DFT results

According to r2SCAN, Cl at the Σ5 symmetric tilt grain boundary with [001] tilt axis and (210) GB plane in bcc Mo (substituting on the most compressed Mo site, one solute atom per 0.89 nm²) (remark: this method missed its lab check) has a ΔE_seg (bulk Mo substitutional reference, negative = exothermic segregation) of -1.13 eV.